## SnAg2 (#189), Pb atom occupying an Ag lattice site (PbAg) (13-fold site), 1 in every 18 substituted
DFT-r2SCAN results
DOS within ~0.4 eV of E_F: 0.309 states/eV per atom

## Nb2CSe2 (#12)
r²SCAN+D3(BJ) results
DOS within ~0.4 eV of E_F: 0.242 states/eV per atom

## B2 PdAl (Pm-3m), Mg substituting for Pd, 1 in 16
SOGGA11 results
DOS within ~0.4 eV of E_F: 0.327 states/eV per atom

## LaScAl2 (Fm-3m), neutral Sc-on-Al antisite, 32-atom cell
DFT-HSE06 results
DOS within ~0.4 eV of E_F: 0.430 states/eV per atom